Simulation summary

When aqueous [Cu(H2NSO3)(H2O)5]⁺ (octahedral, doublet, ligand bound by 1 amide N; ligand, in any protonation state: sulfamate) is calculated with ωB97M-V/SMD//B3LYP-D4 with no outer waters, the Wiberg bond order from Cu to the ligand's amide N is 0.23, the WBI_min(Cu–OH2) is 0.07 and the max Wiberg BO for Cu–aqua bonds is 0.18.
We ran r²SCAN+rVV10//rev-vdW-DF2 on the cleavage of the acetylacetonate ligand from adsorbed AlH(acac) on Al/Rh-terminated RhAl(110) (both fragments remaining adsorbed) (acac: acetylacetonate) (remark: this method puts whole depositions too far uphill) and found that its reaction energy for separately adsorbed reactants and products is 1.61 eV.
When the aqueous oxidation of the Ge-Si bond of GeH(GeH3)(SiH3)-SiH3 (a cluster model of SiGe) by peracetic acid (3 further explicit waters, etchant at 1 mol/L, one-step oxidation) is calculated with LC-ωPBE-D3(BJ)/SMD//B3LYP-D4 (remark: this method missed its lab check), the G(reactant complex) − G(separated reactants) at 25 °C is 18.2 kJ/mol, the Gibbs energy of the transition state relative to the separated reactants (Ge-O forms, Si-O forms, Ge-Si breaks, O-O breaks and H transfer, 25 °C) is 128.1 kJ/mol and the ΔG(separated reactants → product complex) at 25 °C is -393.6 kJ/mol.
When the (21-30)-plane 180° domain wall of wz-SiC (IDB* structure, kink-kink separation 2.5 cells, kink-mediated wall motion using the existing kinks, ε_biax = -4% (⊥ polar axis)) is calculated with r²SCAN+rVV10, the average length of the bonds formed by Si within a ferroelectric domain is 1.840 Å, the average silicon bond length at the domain wall is 1.827 Å and the avg. Si bond length, DW migration TS is 1.823 Å.
We ran LAK on r²SCAN geometries on a Ga atom (bonded to 4 O; 3.38 Å from the defect) at an O vacancy holding two H (charge 0; as two H on metals; the missing O was bonded to 2 In and 2 Zn; nearest metals Zn at 2.1 Å, In at 2.2 Å, Zn at 2.6 Å, In at 3.2 Å and Ga at 3.4 Å) in underdense amorphous InGaZnO4 of density 5.24 g/cm³ (remark: such values missed their lab check; a learned potential made the glass; includes a lasting rearrangement of the glass) and found that its ⁷¹Ga quadrupolar coupling constant C_Q is 15.5 MHz.
We ran HSE06 on r²SCAN geometries on an O atom (bonded to 1 In, 1 Ga and 2 Zn; 3.65 Å from the defect) at interstitial H (charge +1; as a hydroxyl; nearest metals In at 2.6 Å, In at 2.7 Å, In at 2.7 Å, Zn at 2.9 Å and Ga at 3.0 Å) in amorphous In-Ga-Zn-O (In:Ga:Zn = 3:1:2) (remark: such values missed their lab check; a learned potential made the glass; the structure isn't a minimum in HSE06) and found that its C_Q (e²qQ/h) of ¹⁷O is 3.67 MHz.
When the reaction BH3(g) → BH2* + H* (dissociative adsorption; BH2 goes to the As atom and H to the Si atom) at the two atoms of one dimer (bare Si and bare As) on clean Si(001)-2x1 (in-plane supercell area 2.36 nm²) is calculated with RPBE//r²SCAN+rVV10 (remark: r2SCAN+rVV10 missed its lab check on barriers; a barrierless path may exist; a higher saddle may lie on the way; other bonds change too; the saddle may be that of another motion), the backward reaction barrier is 0.66 eV.
When the gas-phase reaction cyclo[C(CH3)CH2CH2CH2CH2CH] → cyclo[C(CH3)CCHCH2CH2CH2] + H2 is calculated with RPBE//PBE0-D3(BJ) (remark: not checked against measurements), the enthalpy change for the reaction at 298 K is 254.3 kJ/mol.
We ran PBE0-D3(BJ) on the gas-phase reaction GeBr4 + H2S → GeBr3(SH) + HBr and found that its imaginary frequency of the transition state (absolute value) is 284 cm-1, its S-H distance of the breaking bond at the TS is 1.477 Å, its Ge-Br distance of the breaking bond at the TS is 2.761 Å, its internuclear distance of the partially formed Br-H bond in the activated complex is 1.891 Å and its internuclear distance of the partially formed Ge-S bond in the activated complex is 2.389 Å.
We ran LDA on HfO2:Sr (Pca2₁, 3.12% cation-site substitution, 1.56% of O sites vacant for charge balance) (Hf31SrO63 SQS (one configuration), (001) film strained biaxially by +1%, collective polarization reversal, anions crossing the cation planes, Pbcm-mediated) (remark: not checked against measurements) and found that its ΔEsw (switching barrier) is 159.2 meV per formula unit, its relative energy of the reversed state (initial state = 0, dopants not redistributed) is -0.1 meV per formula unit and its half of the polarisation reversal 2P_s along the c-axis is 65.8 μC cm⁻².
When MoF4 on Mo(321) is calculated with RPBE//rev-vdW-DF2 (remark: the same calculation in rev-vdW-DF2 missed its lab check; some starts fell apart, so it may be short-lived), the surface binding energy of the adsorbate, Eb (negative if bound) is -3.62 eV and the energy of formation from Mo(s), HF(g) and H2(g) is -3.64 eV.
We ran harmonic transition-state theory on RPBE//rev-vdW-DF2 on the reaction Al(CH3)2* + Ti(CH3)Cl3* → Al(CH3)2Cl* + Ti(CH3)Cl2* on Al-terminated γ-TiAl(110) (remark: may include the slab's own magnetism; only an estimate, as no saddle converged) and found that its log10 of the forward rate constant in s⁻¹ at 200 °C, per site at unit coverages is 7.3, its log10 of the forward rate constant in s⁻¹ at 300 °C, per site at unit coverages is 8.1, its log10 of the forward rate constant in s⁻¹ at 400 °C, per site at unit coverages is 8.7 and its log10 of the reverse rate constant in s⁻¹ at 300 °C, per site at unit coverages is 8.4.
We ran transition-state theory with Eckart tunneling on ωB97M-V//ωB97X-D3(BJ) on the gas-phase reaction HN(CH3)2 + Si(NH2)4 → NH3 + Si(NH2)3(N(CH3)2) (second reactant: a molecular model of an amino group; surface modeled: silicon nitride) (remark: not checked against measurements; part of the path wasn't followed, so the barrier may be higher) and found that its log10 k_HPL at 100 °C (k in cm³/molecule/s) is -29.4, its log10 k_HPL at 200 °C (k in cm³/molecule/s) is -26.5, its log10 k_HPL at 300 °C (k in cm³/molecule/s) is -24.5 and its log10 k_HPL at 400 °C (k in cm³/molecule/s) is -23.0.
We ran LDA on an SnS-type monolayer of SnS (at +4% strain along the armchair axis with the other axis held, in a form with the polar displacement turned along the zigzag axis, on the polar form's lattice) (remark: not checked against measurements) and found that its total energy with respect to the polar structure is 22.52 meV per 4-atom cell.
We ran ωB97X-D3(BJ) on gaseous SiMe2Et⁻ (singlet, anion of: ethyldimethylsilicon) and found that its Hirshfeld charge of the silicon atom is -0.17 e, its Hirshfeld partial charge on each Me ligand is -0.27 e and its Hirshfeld charge on the ethyl group is -0.30 e.
We ran rev-vdW-DF2 on the reaction Hacac* → acac* + H* on Si-terminated CoSi2(111) (Hacac: acetylacetone (enol), acac: acetylacetonate) (remark: not checked against measurements) and found that its reaction energy for separately adsorbed reactants and products is -0.43 eV.
We ran PBE0-D3(BJ)//ωB97X-D3(BJ) on the gas-phase dissociation Hf(NMe2)3(OEt) → Hf(NMe2)3 + OEt (remark: not checked against measurements; a structure keeps a stray imaginary mode) and found that its energy required to break the bond at T = 0 K is 5.04 eV.
When gaseous MoMeCl4⁻ (triplet, anion of: tetrachloro(methyl)molybdenum) is calculated with ωB97X-D3(BJ), the Hirshfeld charge of the molybdenum atom is 0.52 e, the Hirshfeld partial charge on the methyl (Me) ligand is -0.18 e, the minimum Hirshfeld atomic charge q(Cl) is -0.39 e, the maximum Cl partial atomic charge (Hirshfeld) is -0.28 e, the Hirshfeld atomic spin population of molybdenum is 1.67 and the sum of Hirshfeld atomic spin populations over the methyl ligand is 0.01.
When polar orthorhombic (Pca21) Hf0.5Zr0.5O2 with Ge on 18.8% of the cation sites (relaxed lattice parameters and positions (zero stress), one Hf13Zr13Ge6O64 SQS, no configurational averaging) is calculated with r²SCAN+rVV10 (remark: not checked against measurements; the polar phase is strongly distorted), the unit-cell edge length a is 5.319 Å, the lattice constant b is 4.966 Å and the c-axis length is 5.031 Å.
We ran B2GP-PLYP-D3(BJ)//ωB97X-D3(BJ) on gaseous GaMe2(NCO) (name: (isocyanato)dimethylgallium) (remark: not checked against measurements) and found that its VIE is 10.04 eV, its adiabatic ionization potential is 9.34 eV, its adiabatic EA is 0.51 eV and its VDE (anion) is 1.53 eV.
We ran RPBE//rev-vdW-DF2 on CH3OH* → CH2OH* + H* on the Si-terminated Mo3Si(110) surface (remark: not checked against measurements) and found that its reaction energy for separately adsorbed reactants and products is 0.52 eV.
When SiC adsorbed on Rh(111) is calculated with rev-vdW-DF2, the shortest C-Rh distance (adsorbate C, surface Rh) is 1.90 Å, the shortest Si-Rh distance (adsorbate Si, surface Rh) is 2.35 Å and the r(C–Si) within the adsorbate is 1.93 Å.
When the aqueous cleavage of the Si-N bond of Si(OH)2-NH in the ring Si(OH)2NH(SiH2NH) (a cluster model of silicon nitride) by HF with H3O⁺ (3 further explicit waters, etchant at 1 mol/L, its parts already together, associative path) is calculated with ωB97M-V/SMD//B3LYP-D4 (remark: this method missed its lab check), the electronic energy of the reactant complex relative to the isolated reactants is -85.8 kJ/mol, the E_elec rel. to isolated reactants (TS1, Si-F formation, 2 × H transfer) is -84.9 kJ/mol, the electronic energy change on forming the intermediate adduct from the isolated reactants is -162.2 kJ/mol, the electronic energy ΔE of the second TS (rupture of the Si–N bond) measured from the separated reactants is -151.9 kJ/mol and the electronic energy change from the isolated reactants to the product complex is -219.3 kJ/mol.
When [CrCl2(OH)(H2O)3]⁰(aq) (S = 3/2 state in an octahedral environment) is calculated with ωB97M-V/SMD//B3LYP-D4 with no outer waters, the intrinsic atomic orbital (IAO) charge of the Cr atom is 1.39 e, the average net charge per Cl ligand from IAO population analysis is -0.65 e, the net charge of the coordinated OH group in the intrinsic atomic orbital basis is -0.57 e, the mean q_IAO per H₂O ligand is 0.16 e, the net atomic charge of the most positive H from IAO population analysis is 0.440 e and the unpaired spin population on the Cr atom is 2.92.